Simulation summary

At the HSE06 on r2SCAN+rVV10 geometries level, tetragonal (P42/nmc) Hf0.5Zr0.5O2 with Al on 6.25% of the cation sites and Ta on 6.25% of the cation sites (clamped to the polar phase's (001) plane at 0% biaxial strain, in its own lowest orientation, one quasi-random Hf14Zr14Al2Ta2O64 cell) (remark: not checked against measurements; the tetragonal cell is distorted, and is tetragonal only on average) shows a theoretical band gap (counting any defect levels) of 5.45 eV.

At the HSE06 on r2SCAN+rVV10 geometries level, lanthanum-doped Hf₀.₇₅Zr₀.₂₅O₂, antipolar orthorhombic phase (Pbca), 12.5% of cation sites doped, 3.12% of oxygen sites vacant as compensation (stress-free, Hf₂₁Zr₇La₄O₆₂ SQS supercell, one configuration) (remark: not checked against measurements) shows a theoretical band gap (counting any defect levels) of 5.47 eV.

At the DFT-LDA level, (Sr, W)-codoped t-Hf₀.₅Zr₀.₅O₂ (P42/nmc) with dopants on 3.12% and 3.12% of cation sites, respectively (stress-free, Hf₁₅Zr₁₅SrWO₆₄ SQS supercell, one configuration) (remark: not checked against measurements) shows a theoretical band gap (counting any defect levels) of 2.84 eV.

According to rev-vdW-DF2 with spin-orbit coupling, an antiparallel bilayer of MgCl2 on PtS2 in AbC AcB stacking (sites lettered from the bottom, anions in capitals, strained to a common lattice) (remark: not checked against measurements) has a theoretical band gap of 1.65 eV.

At the HSE06 on r2SCAN+rVV10 geometries level, Mg/Zr co-substituted GaN in the layered hexagonal phase, kept flat, with cation-site fractions of 8.33% and 8.33%, respectively (wz (0001) in-plane lattice, ε_∥ = -2%, 1 SQS, Ga₄₀Mg₄Zr₄N₄₈) (remark: this method missed its lab check) shows a theoretical band gap (counting any defect levels) of 3.02 eV.

According to DFT (PBEsol), Zn/Si co-substituted GaN in the layered hexagonal phase, kept flat, with cation-site fractions of 16.7% and 16.7%, respectively (wz (0001) in-plane lattice, ε_∥ = -2%, 1 SQS, Ga₃₂Zn₈Si₈N₄₈) (remark: the same calculation in HSE06 missed its lab check) has a theoretical band gap (counting any defect levels) of 1.26 eV.

According to HSE06 on r2SCAN+rVV10 geometries, the polar Pca2₁ phase of ZrO₂ with 12.5 cat.% Gd and compensating vacancies on 3.12% of O sites ((001) film, in-plane biaxial strain +2%, a single quasi-random Zr₂₈Gd₄O₆₂ configuration) (remark: not checked against measurements; a more distorted form of the stress-free polar phase is lower; 4f levels left out) has a theoretical band gap (counting any defect levels) of 4.97 eV.

According to HSE06 on r2SCAN+rVV10 geometries, the P21/c monoclinic phase of HfO₂ with La dopants on 6.25% of cation sites and Ta co-dopants on 6.25% (coherent with the (001) plane of the polar phase at +2% biaxial strain, in its own most stable orientation, one SQS supercell (Hf₂₈La₂Ta₂O₆₄)) (remark: not checked against measurements) has a theoretical band gap (counting any defect levels) of 5.21 eV.

At the HSE06 on r2SCAN+rVV10 geometries level, the polar Pca2₁ phase of HfO₂ with 6.25 cat.% Mg and compensating vacancies on 3.12% of O sites ((001) film, in-plane biaxial strain -2%, a single quasi-random Hf₃₀Mg₂O₆₂ configuration) (remark: not checked against measurements) shows a theoretical band gap (counting any defect levels) of 5.50 eV.

According to HSE06 on r2SCAN+rVV10 geometries, the polar Pca2₁ phase of Hf₀.₅Zr₀.₅O₂ with 9.38 cat.% Y and 9.38 cat.% V (σ = 0, Hf₁₃Zr₁₃Y₃V₃O₆₄ SQS (one configuration), homogeneous P reversal through P4_2/nmc) (remark: the polar phase is strongly distorted) has a theoretical band gap (at the transition state) of 3.62 eV.

According to r2SCAN meta-GGA, strontium- and germanium-codoped wurtzite GaN, with 4.17% and 4.17% of cation sites occupied, respectively (stress-free, Ga₄₄Sr₂Ge₂N₄₈ SQS supercell, one configuration) (remark: the same calculation in HSE06 missed its lab check) has a theoretical band gap (counting any defect levels) of 1.91 eV.

According to r2SCAN+rVV10, cubic rocksalt (B1) ZnO with 8.33% manganese substitution on the cation sublattice (stress-free, Zn₄₄Mn₄O₄₈ SQS supercell, one configuration) (remark: the same calculation in HSE06 missed its lab check) has a theoretical band gap (counting any defect levels) of 0.16 eV.

According to HSE06 on r2SCAN+rVV10 geometries, antipolar orthorhombic (Pbca) HfO2 with Gd on 6.25% of the cation sites and compensating vacancies on 1.56% of the O sites (clamped to the polar phase's (001) plane at +1% biaxial strain, in its own lowest orientation, one quasi-random Hf30Gd2O63 cell) (remark: not checked against measurements; 4f levels left out) has a theoretical band gap (counting any defect levels) of 5.55 eV.

According to HSE06 hybrid DFT, polar orthorhombic (Pca21) Hf0.5Zr0.5O2 with Sc on 6.25% of the cation sites and H on 3.12% of the anion sites (stress-free, one quasi-random Hf15Zr15Sc2O62H2 cell) (remark: not checked against measurements) has a theoretical band gap (counting any defect levels) of 5.61 eV.

According to r2SCAN meta-GGA, vacancy-compensated Si-doped ZnO in the layered hexagonal phase, kept flat, with 4.17% Si and 4.17% vacancies per cation site (stress-free, Zn₄₄Si₂O₄₈ SQS supercell, one configuration) (remark: the same calculation in HSE06 missed its lab check) has a theoretical band gap (counting any defect levels) of 1.37 eV.

According to HSE06 on r2SCAN+rVV10 geometries, indium-doped HfO₂, antipolar orthorhombic phase (Pbca), 6.25% of cation sites doped, 1.56% of oxygen sites vacant as compensation (coherent with the (111) plane of the polar phase at -2% biaxial strain, in its own most stable orientation, one SQS supercell (Hf₃₀In₂O₆₃)) (remark: not checked against measurements) has a theoretical band gap (counting any defect levels) of 5.11 eV.

According to HSE06 on r2SCAN+rVV10 geometries, the P21/c monoclinic phase of HfO₂ with Ba dopants on 6.25% of cation sites and Ta co-dopants on 12.5% (stress-free, Hf₂₆Ta₄Ba₂O₆₄ SQS supercell, one configuration) (remark: not checked against measurements) has a theoretical band gap (counting any defect levels) of 4.94 eV.

At the HSE06 on r2SCAN+rVV10 geometries level, SrTiO₃ in the perovskite structure with 2 Ca and 2 Hf substituting for Sr and Ti, respectively, per 8 f.u. (single stress-free SQS cell, P1) (remark: not checked against measurements) shows a theoretical band gap of 3.97 eV.

According to HSE06 on r2SCAN+rVV10 geometries, sphalerite-type AlN with Ga and Y occupying 8.33% and 8.33% of the cation sublattice, respectively (stress-free, Al₄₀Ga₄Y₄N₄₈ SQS supercell, one configuration) (remark: this method missed its lab check) has a theoretical band gap (counting any defect levels) of 4.28 eV.

According to HSE06 on r2SCAN+rVV10 geometries, Mg/Hf co-substituted AlN in the layered hexagonal phase, kept flat, with cation-site fractions of 16.7% and 16.7%, respectively (wz (0001) in-plane lattice, ε_∥ = -3%, 1 SQS, Al₃₂Mg₈Hf₈N₄₈) (remark: this method missed its lab check) has a theoretical band gap (counting any defect levels) of 2.26 eV.

At the DFT-LDA level, two-layer MgCl₂ in parallel orientation (bottom layer AbC, top layer BcA) (anion positions in capital letters, lowest atomic plane first) (remark: not checked against measurements) shows a theoretical band gap of 5.85 eV.

According to r2SCAN+rVV10, the polar Pca2₁ phase of HfO₂ with 9.38 cat.% Al and 9.38 cat.% V (stress-free, Hf₂₆Al₃V₃O₆₄ SQS supercell, one configuration) (remark: not checked against measurements) has a theoretical band gap (counting any defect levels) of 1.98 eV.

According to DFT (PBEsol), the polar Pca2₁ phase of HfO₂ with 6.25 cat.% Y and compensating vacancies on 1.56% of O sites (coherent with the (001) plane of the polar phase at +3% biaxial strain, in its own most stable orientation, one SQS supercell (Hf₃₀Y₂O₆₃)) (remark: not checked against measurements) has a theoretical band gap (counting any defect levels) of 3.55 eV.

At the HSE06 on r2SCAN+rVV10 geometries level, polar orthorhombic HfO₂ whose cation sites are 3.12% Al and 3.12% Y, with 1.56% of the O sites vacant to compensate (mechanically free, single SQS configuration Hf₃₀AlYO₆₃, uniform polarization flip, spacer layers turn polar and polar layers turn into spacers) (remark: another path to the same state is lower) shows a theoretical band gap (at the transition state) of 5.49 eV.